Computed values

When an O atom (neighbours Zn at 1.87 Å (which has 4 O), In at 2.03 Å (4 O), In at 2.05 Å (5 O); 2.51 Å from the defect) at an O vacancy holding one H (charge +1; as H on metal; the missing O was bonded to 3 In; nearest metals In at 2.2 Å, In at 2.2 Å, In at 3.0 Å, Zn at 3.2 Å and In at 3.7 Å) in low-density a-InGaZnO4 model with ρ = 4.75 g·cm⁻³ is calculated with LAK on r²SCAN geometries (remark: such values missed their lab check; a learned potential made the glass), the quadrupole coupling C_Q of ¹⁷O is 5.09 MHz and the field-gradient asymmetry η is 0.45.
When a C atom (in C8H18N2W; bonded to 3 H and C; one of 6 alike) of the adsorbed product of the step O-H* + O-W(NtBu)2(NMe2)* → (O)2W(NtBu)2* + HNMe2 (earlier: W(NtBu)2(NMe2)2 binds at O-H and loses NMe2 as HNMe2) on am-SiO2 with a surface OH concentration of 4.1 per nm² (at a coverage of 0.69/nm²) is calculated with HSE06 ΔSCF on r²SCAN+rVV10 geometries (remark: not checked against measurements; one small patch, and a learned potential made the glass; the surface is metastable, as it has a lower form; the product may have lower forms), the core-level C 1s binding-energy shift (relative to C bonded to 3 H and C in gaseous W(NtBu)2(NMe2)2) is -0.05 eV.